Calculated properties

Task: estimate the r2SCAN result for trigonal F6 Rb2 Se1 (P-3m1, #164).
Answer: energy above hull 0.0 meV/atom, cohesive energy 3.43 eV/atom and density 4.06 g/cm³

Task: estimate the r2SCAN+U+rVV10 result for KMnSnI5 (C2/c).
Answer: energy above hull 58 meV/atom, density 4.09 g/cm³ and formation energy with spin-orbit coupling -0.865 eV/atom

Task: estimate the r2SCAN result for tetragonal Ce1 P2 Pd2 (I4/mmm, #139).
Answer: site moments (Ce) 0.86 μB

Q: What does r2SCAN+rVV10 give for C9H12ClN3O3Zn (P-1)?
A: The nearest neighbours (H–O) is 0.97 Å, the nearest neighbours (N–H) is 1.02 Å, the nearest neighbours (H–C) is 1.08 Å, the nearest neighbours (C–O) is 1.26 Å, the nearest neighbours (N–C) is 1.29 Å and the nearest neighbours (C–C) is 1.38 Å.

Q: What does r2SCAN + SOC give for LiH3As2O7 (C2/m)?
A: The r2SCAN gap with the coupling is 4.43 eV.

Task: estimate the r2SCAN result for TiTa14W (Cmmm).
Answer: sizes of spin moments (with spin-orbit coupling, Ti) 0.45 μB and net spin moment (with spin-orbit coupling) 1.23 μB per formula unit

Q: What does r2SCAN+rVV10 give for tetragonal Fr1 H1 Se1 (I4/m, #87)?
A: The energy above hull is 0.0 meV/atom, the density is 5.74 g/cm³ and the formation energy with spin-orbit coupling is -0.848 eV/atom.

Task: estimate the r2SCAN shifted to the HSE06 gap result for orthorhombic lithium borohydride.
Answer: refractive index at long wavelengths 1.55, electronic permittivity 2.40, refractive index at 589 nm 1.56, birefringence at long wavelengths 0.018, birefringence at 589 nm 0.019 and Abbe number 51

Task: estimate the r2SCAN+rVV10 result for BaLaAs2S6 (P21/c).
Answer: shear modulus 19.3 GPa, Young's modulus 48.8 GPa, Poisson ratio 0.27, density 4.17 g/cm³, hydrostatic bulk modulus 32.7 GPa and universal anisotropy index 0.48

Q: What does r2SCAN give for rhombohedral cesium hexafluorovanadate(V) (R-3m, #166)?
A: The mean Bader basin volume (Cs) is 36.0 Å³, the mean Bader basin volume (V) is 5.7 Å³ and the mean Bader basin volume (F) is 16.1 Å³.

Q: What does r2SCAN give for ScMg2Pd2Zn2 (C2/m)?
A: The elastic constant (C44) is 19.2 GPa, the elastic constant (C55) is 18.6 GPa, the elastic constant (C66) is 47.6 GPa, the elastic constant (C15) is -18.5 GPa, the elastic constant (C25) is 19.6 GPa and the elastic constant (C35) is -0.4 GPa.

Q: What does r2SCAN give for triclinic Ag1 Al1 O8 Si3 (P-1, #2)?
A: The mean electron mass is 0.55 m_e.

Q: What does r2SCAN+rVV10 shifted to the HSE06 gap give for triclinic At1 Se1 (P-1, #2)?
A: The refractive index at long wavelengths is 3.23, the electronic permittivity is 10.4, the refractive index at 589 nm is 3.29, the birefringence at long wavelengths is 1.537, the birefringence at 589 nm is 1.582 and the onset of direct absorption at 1 per μm is 1.49 eV.

Q: What does r2SCAN give for orthorhombic Ir5 Si4 Sr2 (Fmmm, #69)?
A: The electrons per atom (filled shells, Ir 5d) is 8.2, the band centre from the Fermi level (filled shells, Ir 5d) is -3.36 eV, the electrons per atom (filled shells, Si 3p) is 2.8 and the band centre from the Fermi level (filled shells, Si 3p) is -4.48 eV.

Task: estimate the r2SCAN+U result for MgNiF4 (Cmmm).
Answer: theoretical band gap 5.26 eV

Task: estimate the r2SCAN result for monoclinic Ir2 Rh3 V4 (C2/m, #12).
Answer: mean Bader basin volume (V) 9.5 Å³, mean Bader basin volume (Rh) 15.9 Å³ and mean Bader basin volume (Ir) 18.5 Å³

Task: estimate the r2SCAN result for orthorhombic europium carbodiimide (Pnma, #62).
Answer: energy above hull 0.0 meV/atom, cohesive energy 5.78 eV/atom and density 4.96 g/cm³

Q: What does r2SCAN+rVV10 give for trigonal Br6 Cs1 Hf1 Na1 (P-31c, #163)?
A: The distance to the next valence band is 0.00 eV.

Task: estimate the r2SCAN result for Zr6PdGa (Pm-3).
Answer: wavelength (dip in reflectance) 470 nm and reflectance (dip in reflectance) 58 %

Q: What does r2SCAN give for Ti3Ta3Pt2 (Pmm2)?
A: The net moment is 0.00 μB/atom.

Q: What does r2SCAN give for cubic Al1 Ir1 Pd1 Ti1 (F-43m, #216)?
A: The wavelength (dip in reflectance) is 630 nm and the reflectance (dip in reflectance) is 38 %.

Task: estimate the r2SCAN result for orthorhombic B4 Mn3 (Immm, #71).
Answer: elastic constant (C11) 555 GPa, elastic constant (C12) 140 GPa, elastic constant (C13) 115 GPa, elastic constant (C22) 378 GPa, elastic constant (C23) 121 GPa and elastic constant (C33) 534 GPa

Q: What does r2SCAN give for tetragonal C2 Ce1 O6 (I-42d, #122)?
A: The energy of formation is -2.15 eV/atom.

Q: What does r2SCAN+rVV10 shifted to the HSE06 gap give for orthorhombic Ba4 H1 P1 S2 (Imma, #74)?
A: The refractive index at 589 nm (along a) is 2.43, the refractive index at 589 nm (along b) is 2.52 and the refractive index at 589 nm (along c) is 2.74.